Computed values

compound & symmetry & functional & remark & formation energy [eV atom⁻¹] \\
\hline
Na2ZnSiTe4 & I-4 & r²SCAN & - & -0.62 \\
In2S2Te & Cc & GGA-PBEsol & - & -0.43 \\
Ba4Zn2BiAsSb2 & Pm & MS0 & doubtful: it includes the strain energy of another functional's geometry & -0.87 \\
K2NaAsBr2Cl4 & I4/mmm & r²SCAN & - & -1.54 \\
ScAgS2 & P3m1 & RPA@r2SCAN & - & -1.47 \\
Mo4W5 & P-3m1 & HSE & - & -0.01 \\
SnMoS4 & R3m & MS0 & doubtful: it includes the strain energy of another functional's geometry & -0.36 \\
Al4NP2As & Pm & PET-MAD-S 1.6 (machine-learned potential) & - & -0.71 \\
TiVNi2Si4 & P4/mmm & HSE & - & -0.47 \\
Zr3S3SeTe2 & P31m & r2SCAN+D3(BJ)-ATM & - & -1.55 \\
PdSnF6 & R-3m & PET-MAD-S 1.6 (machine-learned potential) & - & -1.82 \\
RuPtAgAl3 & Amm2 & BLYP & - & -0.46 \\
CdZnGe2As4 & I-4 & HSE & - & -0.19 \\
CuHg2AlSeS3 & Cm & r²SCAN & - & -0.57 \\
Mo3TiC4 & Cmmm & GGA-PBEsol & - & -0.24 \\
Lu3Pd6AgAu2 & C2/m & HSE & - & -0.97 \\
Li4PbSb2 & R-3m & GGA-PBEsol & - & -0.48 \\
ordered Sn2Se1.5S1.5 & P2/m & HSE & doubtful: it includes the strain energy of another functional's geometry & -0.33 \\
Ba3As2P4N8O6 & P-1 & HSE & - & -1.41 \\
Cd4GeS5 & I4/mmm & rev-vdW-DF2 & doubtful: it includes the strain energy of another functional's geometry & -0.63 \\
CuSnAs & P6_3mc & r²SCAN & - & 0.08 \\
BaGa2Sb & P4mm & HSE & - & -0.50 \\
PbCdSn2TeSe3 & Pmmm & LDA & - & -0.38 \\
ZnGa6SiN8 & P-42m & BLYP & doubtful: it includes the strain energy of another functional's geometry & -0.57 \\
Ba2SrCa3Mg6 & C2/m & GGA-PBEsol & - & -0.05 \\
GaSiSb & P-3m1 & SevenNet-l3i5 (machine-learned potential) & - & 0.02 \\
Al6NP4As & P3m1 & PET-OMAD-S (machine-learned potential) & - & -0.51 \\
ZrTi2Ru & P4/mmm & TM & - & -0.35 \\
InZrCu4 & F-43m & MACE-MPA-0 (machine-learned potential) & - & -0.15 \\
CdSnSe & P3m1 & HSE & - & -0.19 \\
MgCu2SiSe4 & I-42m & MACE-MPA-0 (machine-learned potential) & - & -0.54 \\
ZrNbGaC & P6_3mc & GGA-PBEsol & - & -0.72 \\